First-principles data

Crystal & Symmetry & Method & Enthalpy of formation [eV/atom] \\
\hline
Pd$_2$PTe$_3$ & P$\bar{3}$m1, trigonal & r2SCAN+D3(BJ)-ATM & -0.21 \\
ordered Ge$_{0.5}$Sn$_{1.5}$SiC & P1, triclinic & PET-MAD-S 1.6 (machine-learned potential) & 0.44 \\